DFT results

compound & symmetry & system & theory & remark & result \\
\hline
InGa2AsSb2 & P3m1, trigonal & As-site Se, substitution level 1/4 & GGA-PBEsol & - & density of states within about 0.4 eV of the Fermi energy 0.143 states/eV per atom \\
Ru5Si3 & Pbam & neutral Ru vacancy (next to 8 Ru and 6 Si), 32-atom cell & GGA-PBE & - & density of states within about 0.4 eV of the Fermi energy 0.737 states/eV per atom \\
VTa3Si4 & Pmm2, orthorhombic & Ta-site W (site 2 of 3), 16.7% W doping & GGA-PBE & - & density of states within about 0.4 eV of the Fermi energy 0.467 states/eV per atom \\
ZrCd2 & Fd-3m, cubic & Cd-site Au, substitution level 1/16 & GGA-PBE & doubtful & density of states within about 0.4 eV of the Fermi energy 1.070 states/eV per atom \\
NbMoAl6 & P4/mmm & - & r²SCAN & doubtful & density of states within about 0.4 eV of the Fermi energy 0.359 states/eV per atom \\
RuCuAl4 & I422 & - & LDA & - & density of states within about 0.4 eV of the Fermi energy 0.492 states/eV per atom \\
Zr3Ti4PdSi8 & Pm, monoclinic & Ti-site Sc (site 1 of 4), 25% Sc doping & GGA-PBE & - & density of states within about 0.4 eV of the Fermi energy 0.559 states/eV per atom \\
Ta2WMoN4 & P-6m2, hexagonal & W-site Hf, substitution level 1/4 & r²SCAN & - & density of states within about 0.4 eV of the Fermi energy 0.305 states/eV per atom \\
Ti3Zn3N & Fd-3m, cubic & N-site C, substitution level 1/4 & GGA-PBEsol & - & density of states within about 0.4 eV of the Fermi energy 0.717 states/eV per atom \\
Hf2ZrC3 & P2/m, monoclinic & - & GGA-PBEsol & - & density of states within about 0.4 eV of the Fermi energy 0.147 states/eV per atom \\
Nb2Ru3Co3 & P-4m2, tetragonal & - & LDA & - & density of states within about 0.4 eV of the Fermi energy 1.088 states/eV per atom \\
AgAl5 & C2/m, monoclinic & - & r²SCAN & - & density of states within about 0.4 eV of the Fermi energy 0.332 states/eV per atom \\
TaWN2 & Pmm2, orthorhombic & N-site Cl (next to 4 Ta and 2 W), substitution level 1/16 & rSCAN & - & density of states within about 0.4 eV of the Fermi energy 0.382 states/eV per atom \\
RuPd4AlI2 & I4/mmm, tetragonal & neutral I monovacancy, 32-atom host supercell & GGA-PBE & - & density of states within about 0.4 eV of the Fermi energy 0.752 states/eV per atom \\
Cs2HgGeCl6 & Amm2, orthorhombic & neutral Cu interstitial, 30-atom host supercell & r²SCAN & - & density of states within about 0.4 eV of the Fermi energy 0.050 states/eV per atom \\
WMoN2 & Cmce & neutral Mo vacancy, 32-atom cell & GGA-PBE & - & density of states within about 0.4 eV of the Fermi energy 0.397 states/eV per atom \\
Sr5Si2Se & P4/mmm, tetragonal & - & GGA-PBE & - & density of states within about 0.4 eV of the Fermi energy 0.673 states/eV per atom \\
rhombohedral antimony & - & Si substitutional, +1.5% biaxial strain in the (0001) plane, 1/32 doping & GGA-PBEsol & - & density of states within about 0.4 eV of the Fermi energy 0.297 states/eV per atom \\
Zr2PtZn & P4mm, tetragonal & - & GGA-PBEsol & - & density of states within about 0.4 eV of the Fermi energy 0.591 states/eV per atom \\
rock-salt lanthanum arsenide & - & La-site Ca, 3.7% Ca doping & revPBE+D3(BJ) & - & density of states within about 0.4 eV of the Fermi energy 0.192 states/eV per atom \\
Ta3Zr2NbN3 & Cm, monoclinic & - & GGA-PBEsol & - & density of states within about 0.4 eV of the Fermi energy 0.356 states/eV per atom; energy relative to the composition-weighted average of TaNbN and TaZrN in their P31m forms -11.93 meV atom⁻¹ \\
HfZr2TiN4 & Pmm2, orthorhombic & Zr-site Bi (site 2 of 2), 25% Bi doping & rSCAN & - & density of states within about 0.4 eV of the Fermi energy 0.385 states/eV per atom \\
Ag3Au3Sn2 & P-6m2, hexagonal & - & LDA & doubtful & density of states within about 0.4 eV of the Fermi energy 0.269 states/eV per atom \\
titanium monosilicide & Cmmm, orthorhombic & neutral H interstitial, 32-atom host supercell & GGA-PBEsol & - & density of states within about 0.4 eV of the Fermi energy 0.577 states/eV per atom \\